Computed values

SrCdWMoO8 (I-4)
functional: hybrid DFT (HSE06)
volume: 13.7 Å³ per atom